methyl-functionalized amorphous SiO₂ (model of SiOCH) with 2.8 Si-CH₃/nm² and 1.4 OH/nm², reaction C-H* + RuO4 → C-(RuO4·H)*, at a gas pressure of 10 Pa, in a 1.45 nm² simulation cell
functional: transition-state theory on optB88-vdW//r²SCAN+rVV10
remark: r2SCAN+rVV10 missed its lab check on sticking probabilities; a lower, reacted state exists; one patch of a glass that a learned potential made; the slab may have a lower form
Arrhenius activation energy of the reaction from the adsorbed state at 250 °C: 1.26 eV
log10[k(250 °C)/s⁻¹] for the adsorbed precursor state reacting: -0.7
log10 of the rate constant of the reverse reaction in s⁻¹ at 250 °C: -4.1
log10 of the probability of reaction per gas-surface collision at 250 °C: -10.5